When MoV3 (No. 12) is calculated with r2SCAN, the density of states within about 0.4 eV of the Fermi energy is 1.196 states/eV per atom.
When LiYSe2 (R-3m) (on the lattice of LiYS2) is calculated with DSH, the calculated direct band gap is 3.464 eV.
We ran HSE06 on HfNNb2 (No. 129) ((001)-plane biaxial strain: +2%) and found that its min. optical phonon freq. at Γ (imag. as negative) is 74.41 1/cm.
When Rb2InH5 (I4mm) is calculated with PBEsol, the static dielectric constant κ is 6.6.